Calculated properties

GGA-PBEsol run on Cu substituting for Si at the Σ5 (310)[001] symmetric tilt grain boundary in fluorite CoSi2, 1.12 solute atoms per nm² (remark: not checked against measurements; a lower structure may exist) finished: energy of segregation from the same kind of site in bulk CoSi2 to the most stable site (negative if bound) = -1.15 eV